Simulation summary

crystal  case  theory  remark  decadic logarithm of the uptake rate ratio r(Mo(110))/r(Si₃N₄) at 250 °C  decadic logarithm of the uptake rate ratio r(Mo(110))/r(Si₃N₄) at 400 °C  decadic logarithm of the uptake rate ratio r(Mo(110))/r(Si₃N₄) at 550 °C
bare Mo(110) versus amorphous Si₃N₄ with 4.3 NH₂ and 4.3 NH per nm²  initial uptake of MoOF4 after the inhibitor aniline (100 Pa; a layer with a one-molecule gap in each cell wherever it stays), precursor supplied at 10 Pa  transition-state theory on rev-vdW-DF2//r2SCAN+rVV10 (no better than guessing on published processes)  this method missed its lab check on sticking probabilities; first steps on ideal surfaces, not a film's selectivity; one patch of a glass that a learned potential made; the slab has a lower form; this approach missed its lab check on selectivity; uptake on Mo(110) may be too high  0.0  0.1  0.2